DFT results

B at the Si site with added H near the SiO2/Si(001) interface, interface structure 2, z = 8.0 Å into Si, with z = 0 at interface 1 by r²SCAN (remark: one site in one model; one charge is only metastable; the passivant doesn't stay bonded at the defect; its depth differs with its charge; the same calculation in HSE06 missed its lab check) → ε(0/-2) − E_VBM, Si 1.12 eV, ε(-1/-2) − E_VBM, Si 1.22 eV
interstitial O near the interface of HfO2/SiO2 on Si(001), 0.9 Å into the amorphous HfO2 from interface 2, the first interface of SiO2 with HfO2, bonded to 1 Hf + 1 O + 1 Si at charge 0, bonded to 1 Hf + 2 Si at charge -2 by HSE (remark: one site in one model; one charge is only metastable; includes a wider rearrangement of the stack; the defect moves or rebonds away from this site; not converged with the cell's size; its depth differs with its charge; this method missed its lab check) → ε(0/-1) − E_VBM, Si -0.36 eV, (0/-1) charge transition level below the CBM of Si 1.48 eV, (0/-1) charge transition level above the VBM of amorphous SiO2 3.14 eV, trap depth below the conduction band of amorphous SiO2, 0/-1 transition 4.33 eV, (0/-1) charge transition level above the VBM of amorphous HfO2 2.84 eV, trap depth below the conduction band of amorphous HfO2, 0/-1 transition 2.72 eV
near-interfacial oxygen vacancy in the Si4O5N2/Si(001) system, distance to interface 2 = 4.8 Å, in a-Si4O5N2, Si coordination number 2 by r²SCAN (remark: one site in one model; one charge is only metastable; its rebonding leaves an atom further out short of a bond; not converged with the cell's size; the same calculation in HSE06 missed its lab check) → ε(+2/0) − E_VBM, Si -0.47 eV